Simulation summary

formula  system  theory  remark  result
acetic acid adsorbed on bare IrO2(110)  coverage 0.83 per nm², intact  vdW-DF2  the thin slab distorts; at best metastable, as a reacted form is lower in r2SCAN+rVV10  shortest O(adsorbate)-Ir(surface) bond length 2.13 Å
COOH adsorbed on Ir(111) precovered with 1.9 (EtCp) per nm²  1.61 nm² cell  rev-vdW-DF2  -  shortest adsorbate-to-substrate O–Ir bond distance 2.23 Å; shortest adsorbate-to-substrate C–Ir bond distance 1.98 Å; longest O–C bond in the adsorbed species 1.34 Å; d_O–H of the adsorbed species 0.98 Å